Computed values

At the vdW-DF2 level, SiCl2 on Ru(0001)-(1×1)-H with H in fcc hollow sites (0.99 intact molecules per nm²) (remark: not checked against measurements; a bond of the surface opens) shows a ΔE_ads (negative means binding) of -1.32 eV.